Computed values

Compound & Space group & System & Theory & Remark & Result & lab value \\
\hline
rhombohedral AgBiTe2 & R-3m, rhombohedral & relaxed from P-3m1 & vdW-DF3-opt2 & doubtful: it includes the strain energy of another functional's geometry & formation energy -0.1 eV/atom & - \\
orthorhombic YMoN3 & Ama2, orthorhombic & - & DFT (LDA) & - & volume 14 Å³/atom & - \\
tetragonal Ta4Os2NiPdSn4 & I-4, tetragonal & (001) biaxial strain, ε = +3% & DFT-PBEsol & doubtful & hole mass (harmonic mean over directions) 0.441 m_e & - \\
orthorhombic TaVO5 & Pmc2_1, orthorhombic & (001) biaxial strain, ε = +1.5% & LAK & doubtful & hole mass (harmonic mean over directions) 5.822 m_e & - \\
CrRuP & Pnma & +2.4% biaxial strain in the (001) plane & DFT-PBEsol & - & volume 13 Å³/atom & - \\
orthorhombic Fe3Pt4In & Pmmm, orthorhombic & - & DFT-PBEsol & without LO-TO splitting & highest zone-center phonon frequency 233 cm-1 & - \\
hexagonal TiRu6Ge6 & P6/mmm, hexagonal & - & DFT-PBEsol & - & density of states within about 0.4 eV of the Fermi level 0.950 states/eV per atom; spin polarisation near the Fermi level -2.03 %; largest spin moment on one atom 0.643 μB & - \\
tetragonal CSe2 & P4_2/mnm, tetragonal & - & HSE06+D3 & - & lattice constant a 5.824 Å; lattice constant c 6.314 Å; density 2.636 g/cm³; mean distance to the nearest neighbour 1.686 Å & - \\
Mn4N & Pm-3m & +1.6% uniaxial strain along [111] & PBEsol+DMFT & - & calculated band gap 0.0 eV & - \\
monoclinic NiSbSe4 & C2/m, monoclinic & - & r2SCAN+rVV10 & doubtful: it includes the strain energy of another functional's geometry & formation energy -0.2 eV/atom & - \\
Ga2Te5 & I4/m & - & DFT-PBEsol & - & hole mass (harmonic mean over directions) 0.285 m_e & - \\
rhombohedral WMo2Si2C5 & R3m, rhombohedral & - & PET-OMAD-S (machine-learned potential) & without LO-TO splitting & highest zone-center phonon frequency 762 cm-1 & - \\
monoclinic Mo2Cr3C2 & C2/m, monoclinic & -1.2% uniaxial strain parallel to [100] & DFT (r2SCAN) & doubtful: the average over energy may be far from the value at the Fermi level itself, and can even change the other way & density of states within about 0.2 eV of the Fermi level 0.683 states/eV per atom & - \\
tetragonal Ti3Mo2Al & P4/mmm, tetragonal & at p = 12 GPa & DFT (r2SCAN) & - & lattice constant a 3.162 Å; lattice constant c 8.963 Å; density 6.718 g/cm³; mean distance to the nearest neighbour 2.653 Å; shortest distance from Al to its first shell of neighbours 2.732 Å; longest distance from Al to its first shell of neighbours 3.162 Å & - \\
Cs2UI6 & P-3m1 & - & WC & - & net magnetic moment 0.2 μB/atom & - \\
trigonal TaTiSe4 & P-3m1, trigonal & - & r2SCAN+D3(BJ) & - & density 6.892 g/cm³; mean distance to the nearest neighbour 2.569 Å; lattice constant a 3.511 Å; lattice constant c 12.29 Å; mean distance from the Ti site to its 6 nearest neighbours 2.541 Å & - \\
Mg4ZnSe5 & R-3m & - & vdW-DF & - & formation energy -1.2 eV/atom & - \\
tetragonal Sr3Lu2O5Te & P4/mmm, tetragonal & - & AM05 & - & calculated smallest direct gap 2.280 eV & - \\
hexagonal TaB2 & - & +2.4% uniaxial strain parallel to [11-20] & DFT-PBEsol & - & calculated band gap 0.0 eV & unstrained TaB2 (P6/mmm): band gap 0 eV (metallic, no gap) \\
orthorhombic Mn6C2O & Cmmm, orthorhombic & - & DFT (r2SCAN) & - & net magnetic moment 2.1 μB/atom & - \\
cubic CsSbN2 & Fd-3m, cubic & - & hybrid DFT (HSE06) & doubtful: two programs disagree under PBEsol & calculated band gap 1.4 eV & - \\
trigonal Ba2ZnO3 & P-3m1, trigonal & - & DFT-PBEsol & - & hole mass (harmonic mean over directions) 0.941 m_e & - \\
tetragonal Ba2TaO4 & I4/mmm, tetragonal & -1.6% uniaxial strain parallel to [001] & r2SCAN+rVV10 & - & calculated band gap 0.0 eV & - \\
monoclinic Y3Sc3P2As3Sb & Cm, monoclinic & - & HSE12s & - & density of states within about 0.4 eV of the Fermi level 0.087 states/eV per atom & - \\